crystal, symmetry, case, theory, DOS within ~0.4 eV of EF [states/eV per atom]
tetragonal Zn3Al, I4/mmm, "neutral aluminum monovacancy (V_Al), 32 atoms per supercell", HSE12s, 0.285